With DFT (r2SCAN), we obtain for Hg3SbI3 (Pm) a mean distance from the Sb site to its 4 nearest neighbours of 2.714 Å.